Computed values

With LAK, we obtain for trigonal AgIn2Sn2 (P3m1) a density of states within about 0.2 eV of the Fermi level of 0.444 states/eV per atom.
Calculations on WMo2 (P4/nmm) with HISS (remark: doubtful) yield a density of states within about 0.2 eV of the Fermi level of 0.409 states/eV per atom.
With DFT-LDA, we obtain for In2AsSb (R-3m) a density of states within about 0.2 eV of the Fermi level of 0.508 states/eV per atom and a mean Fermi velocity of 8.589 10⁵ m/s.
With DFT-LDA, we obtain for tetragonal NiV (P4/mmm) a density of states within about 0.2 eV of the Fermi level of 0.861 states/eV per atom, a mean Fermi velocity of 3.864 10⁵ m/s, a shear modulus (Hill average) of 97.20 GPa, a Young's modulus (Hill average) of 257.8 GPa, an elastic constant C11 of 436.6 GPa and an elastic constant C12 of 117.5 GPa.
With r2SCAN meta-GGA, we obtain for rhombohedral S2Sc3 (R-3m) a density of states within about 0.2 eV of the Fermi level of 0.854 states/eV per atom.
Calculations on tetragonal Cd4ScZr3 (I4mm) (at the lattice parameters of Zr3ScAu4) with HISS+SOC yield a density of states within about 0.2 eV of the Fermi level of 0.340 states/eV per atom.
Calculations on ScPtGa (P-62m) with r2SCAN+SOC yield a density of states within about 0.2 eV of the Fermi level of 0.559 states/eV per atom.
Calculations on Ni2In3 (P-3m1) (-1.6% uniaxial strain along [11-20]) with DFT-LDA yield a density of states within about 0.2 eV of the Fermi level of 0.323 states/eV per atom, an energy relative to the unstrained cell of 1.524 meV/atom and a uniaxial stress, positive in tension of -1.973 GPa.
With sX-LDA, we obtain for trigonal Al2ScSi2 (P-3m1) a density of states within about 0.2 eV of the Fermi level of 0.303 states/eV per atom.
With DFT-LDA, we obtain for rhombohedral AuSbSe2 (R-3m) (at the lattice parameters of InSbSe2) a density of states within about 0.2 eV of the Fermi level of 0.368 states/eV per atom and a mean Fermi velocity of 6.467 10⁵ m/s.
With HSE06 hybrid DFT, we obtain for orthorhombic AsPTa2 (Pmc2_1) (at the lattice parameters of Mo2AsP) a density of states within about 0.2 eV of the Fermi level of 0.194 states/eV per atom.
Calculations on orthorhombic Nb8Tl (Fmmm) (at the lattice parameters of Nb8Al) with HSE06 hybrid DFT yield a density of states within about 0.2 eV of the Fermi level of 0.664 states/eV per atom.